DFT-r2SCAN run on ordered Ge0.7Si0.3 (R3m, #160) finished: calculated band gap = 0.67 eV